non-crystalline In–Ga–Zn oxide with [In]:[Ga]:[Zn] = 1:1:4, O atom (neighbours Ga at 1.80 Å (which has 4 O), Zn at 1.96 Å (4 O), In at 2.16 Å (5 O); 2.72 Å from the defect) at interstitial H (charge -1; as H on metal; nearest metals Zn at 1.6 Å, Zn at 1.9 Å, Zn at 2.6 Å, Zn at 2.8 Å and Zn at 2.9 Å)
functional: LAK ΔSCF on r²SCAN geometries
remark: not checked against measurements; a learned potential made the glass; usually not the lowest form at this charge; includes a lasting rearrangement of the glass; without the cell's charged background, about 0.2 eV higher per unit of positive charge
ΔBE(O 1s) relative to the O mean in the defect-free film: -0.16 eV

amorphous InGaZnO4 of low density (5.24 g/cm³), random atom, defect-free
functional: r²SCAN ΔSCF
remark: not checked against measurements; a learned potential made the glass
average O 1s binding energy of the 4 sites bonded to 1 Ga and 2 Zn minus the average for O in the defect-free film: -0.05 eV
average O 1s binding energy of the 3 sites bonded to 2 In and 1 Ga minus the average for O in the defect-free film: -0.07 eV
average O 1s binding energy of the 7 sites bonded to 2 In and 2 Zn minus the average for O in the defect-free film: -0.23 eV
average O 1s binding energy of the 6 sites bonded to 1 In and 2 Ga minus the average for O in the defect-free film: 0.29 eV
average O 1s binding energy shift of the 13 O atoms coordinated by 1 In, 1 Ga and 1 Zn, with respect to the O average in the defect-free film: -0.14 eV
average O 1s binding energy shift of the 3 O atoms coordinated by 1 In, 1 Ga and 2 Zn, with respect to the O average in the defect-free film: 0.19 eV

amorphous Al2O3 on an amorphous InGa3Zn2O8 substrate, O atom (bonded to 1 Al at 1.84 Å and 2 Ga at 1.84 to 1.94 Å; 0.5 Å into the amorphous Al2O3 from the interface) in a stack
functional: PBEsol ΔSCF on HSE06 geometries
remark: atoms' shifts narrowly missed their lab check; one small model of the interface; includes this model's interface dipole
ΔEB(O 1s) referenced to the average line position inside the a-InGa3Zn2O8 layer: 0.22 eV
initial-state contribution to the O 1s core-level shift relative to the mean line inside the amorphous InGa3Zn2O8: -0.27 eV
final-state term of ΔEB(O 1s) relative to the mean line inside the a-InGa3Zn2O8: 0.49 eV

amorphous InGaO_x (In/Ga = 1/5), O atom (neighbours Ga at 1.87 Å (which has 4 O), Ga at 1.90 Å (5 O), Ga at 1.93 Å (4 O); 2.35 Å from the defect) at interstitial H (charge -1; as H on metal; nearest metals Ga at 1.7 Å, Ga at 1.8 Å, Ga at 2.3 Å, Ga at 2.8 Å and In at 3.3 Å)
functional: LAK ΔSCF on r²SCAN geometries
remark: not checked against measurements; a learned potential made the glass; usually not the lowest form at this charge; without the cell's charged background, about 0.2 eV higher per unit of positive charge
ΔBE(O 1s) relative to the O mean in the defect-free film: -0.13 eV

MIM structure with a monoclinic HfO2(010) dielectric and TiN(001) electrodes, O atom (bonded to 4 Hf at 2.13 to 2.46 Å and 1 Ti at 2.30 Å; 2.2 Å into the monoclinic HfO2(010) from the electrode's outer plane) in a stack
functional: LAK ΔSCF on r²SCAN geometries
remark: atoms' shifts narrowly missed their lab check; one small model of the interface; the stack has a lower, rebuilt form; the shift's zero is unsure by a few tenths of an eV
O 1s peak shift towards higher binding energy from the average position in monoclinic HfO2(010) at 3 to 5.5 Å from the metal surface: 0.59 eV

amorphous In-Ga-Zn oxide (In:Ga:Zn = 1:3:2), O atom (of a hydroxyl; neighbours Ga at 1.84 Å (which has 4 O), Zn at 2.15 Å (4 O), In at 2.64 Å (5 O); H at 0.994 Å; 0.99 Å from the defect) at interstitial H (charge -1; as a hydroxyl; nearest metals Ga at 2.3 Å, Zn at 2.6 Å, Ga at 2.7 Å, Zn at 2.9 Å and Zn at 3.3 Å)
functional: HSE06 ΔSCF on r²SCAN geometries
remark: a learned potential made the glass; metals trap two of the electrons, and in HSE06 such forms are almost never as stable as charge +1; without the cell's charged background, about 0.2 eV higher per unit of positive charge
ΔBE(O 1s) relative to the O mean in the defect-free film: 0.40 eV

α-Al2O3 (R-3c), Mo on Al's site, charge +3, atom: O with 1 Mo at 1.83 Å and 3 Al at 1.94 to 2.15 Å, 1.8 Å from the defect
functional: r²SCAN ΔSCF
remark: such values missed their lab check
change in oxygen 1s binding energy from its perfect-crystal value: 2.18 eV
initial-state contribution to the O 1s core-level shift relative to the perfect crystal: 3.36 eV
final-state term of the O 1s CLS (referenced to the defect-free bulk): -1.18 eV

amorphous SiO2 on an amorphous InGaZnO4 substrate, O atom (bonded to 1 H at 0.99 Å, 1 Ga at 1.89 Å, 1 In at 2.15 Å and 1 Zn at 2.27 Å; bonded to the added H; 1.4 Å into the amorphous InGaZnO4 from the interface) at an O vacancy with added 2 H (charge +2; 1.0 Å into the amorphous SiO2 from the interface) in a stack
functional: HSE06 ΔSCF
remark: atoms' shifts narrowly missed their lab check; one small model of the interface; includes a wider rearrangement of the stack
O 1s XPS peak shift toward higher binding energy from the average position inside the amorphous InGaZnO4 before the defect is introduced: 1.84 eV

non-crystalline In–Ga–Zn oxide with [In]:[Ga]:[Zn] = 1:1:2, O atom (of a hydroxyl; neighbours Zn at 1.95 Å (which has 4 O), Zn at 2.13 Å (4 O), In at 2.22 Å (6 O); H at 0.996 Å; 1.0 Å from the defect) at interstitial H (charge -1; as a hydroxyl; nearest metals Zn at 2.3 Å, Zn at 2.4 Å, In at 2.5 Å, Ga at 2.6 Å and Ga at 2.8 Å)
functional: r²SCAN ΔSCF
remark: a learned potential made the glass; it may ionize in a larger cell; metals trap two of the electrons, and in HSE06 such forms are almost never as stable as charge +1; without the cell's charged background, about 0.2 eV higher per unit of positive charge
ΔBE(O 1s) relative to the O mean in the defect-free film: 0.71 eV

clean (001) face of HfO2 in the monoclinic phase, O atom (bonded to H and C, and to Hf of the surface; donating an H bond to O) of intact adsorbed acetylacetone (enol), coverage 0.95 per nm²
functional: HSE06 ΔSCF on r²SCAN+rVV10 geometries
remark: not checked against measurements; the surface is metastable, as it has a lower form; at best metastable, as a reacted form is lower; a bond of the surface opens
core-level O 1s binding-energy shift (relative to O bonded to H and C in gaseous Hacac): -0.18 eV

Si0.75Ge0.25(001) channel strained to Si with HfO2/SiO2 as gate dielectric, O atom (bonded to 1 Si at 1.64 Å and 1 Hf at 1.96 Å with an angle of 128°; 2.0 Å into the amorphous SiO2 from the SiO2/HfO2 interface nearest the channel's upper face) in a stack
functional: r²SCAN ΔSCF on HSE06 geometries
remark: atoms' shifts narrowly missed their lab check; one small model of the interface; the alloy is an ordered stand-in; a final state kept from drawing electrons into an empty level
O 1s core-level shift relative to the mean binding energy inside the amorphous SiO2 on the channel's top face: -0.70 eV

hydroxylated hexagonal La2O3(0001) (10.0 OH/nm²), surface O atom (bonded to H and 2 La, and to Hf of the adsorbate; donating an H bond to O; 0.1 Å above the adsorbate-free surface's top heavy atom; one of 2 alike) beside the adsorbed product of the step O-H* + HfCl4 → O-HfCl3* + HCl, coverage 0.83 per nm²
functional: PBEsol ΔSCF on r²SCAN+rVV10 geometries
remark: its lab check passed, but had no case like this; one of several forms of this termination; the surface is metastable, as it has a lower form; the substrate's O line converged slowly; the product may have lower forms; a little less sure, as it converged slowly
O 1s BE shift from the substrate signal: 2.40 eV

clean RuAl(110), O atom (bonded to C, and to Ru of the surface; one of 2 alike) of intact adsorbed CO2, coverage 1.00 per nm²
functional: r²SCAN ΔSCF on r²SCAN+rVV10 geometries
remark: not checked against measurements
O 1s binding energy shift relative to O bonded to C in gas-phase CO2 (work function of the adsorbate-free surface added): -5.98 eV
O 1s binding-energy shift excluding final-state relaxation, relative to O bound to C in gaseous CO2 and aligned to the vacuum level by adding the adsorbate-free work function: -1.10 eV
O 1s BE shift due to final-state effects, referenced to O bound to C in CO2 vapor (WF of the adsorbate-free surface added to the BE): -4.88 eV

non-crystalline In–Ga–Zn oxide with [In]:[Ga]:[Zn] = 4:2:3, O atom (neighbours Ga at 1.87 Å (which has 5 O), Zn at 1.97 Å (4 O), In at 2.11 Å (6 O); 3.07 Å from the defect) at an O vacancy (charge 0; the missing O was bonded to 1 In, 1 Ga and 1 Zn; nearest metals In at 1.4 Å, Zn at 1.9 Å, Zn at 2.7 Å, Ga at 3.1 Å and In at 3.4 Å)
functional: LAK ΔSCF on r²SCAN geometries
remark: not checked against measurements; a learned potential made the glass
ΔBE(O 1s) relative to the O mean in the defect-free film: -0.96 eV

(100)-oriented orthorhombic Hf0.5Zr0.5O2 on amorphous Al2O3, O atom (bonded to 2 Al at 1.84 to 1.99 Å, 1 Zr at 2.13 Å and 1 Hf at 2.25 Å; at the interface) in a stack
functional: PBEsol ΔSCF on HSE06 geometries
remark: atoms' shifts narrowly missed their lab check; one small model of the interface; the alloy is an ordered stand-in
O 1s core-level shift (CLS) from the average BE inside the orthorhombic Hf0.5Zr0.5O2 layer: 0.91 eV
initial-state part of the O 1s shift (relative to the mean line inside the orthorhombic Hf0.5Zr0.5O2): 0.38 eV
final-state (screening) part of the O 1s shift (relative to the mean line inside the orthorhombic Hf0.5Zr0.5O2): 0.53 eV

amorphous Al2O3 on an amorphous InGaZnO4 substrate, O atom (bonded to 1 Ga at 1.92 Å, 2 Zn at 1.99 to 2.17 Å and 1 In at 2.29 Å; 2.4 Å from the defect's centre; 5.0 Å into the amorphous InGaZnO4 from the interface) at an O vacancy (charge +2; 6.4 Å into the amorphous InGaZnO4 from the interface) in a stack
functional: PBEsol ΔSCF on HSE06 geometries
remark: atoms' shifts narrowly missed their lab check; one small model of the interface; includes a wider rearrangement of the stack; atoms move off their sites; the defect has rebonded away from its first site
defect-induced shift in the O 1s binding energy of the same atom: 1.06 eV
initial-state part of the defect-induced O 1s BE shift (same atom, with vs. without the defect): 1.24 eV
core-hole screening contribution to the O 1s shift with respect to the same atom in the absence of the defect: -0.18 eV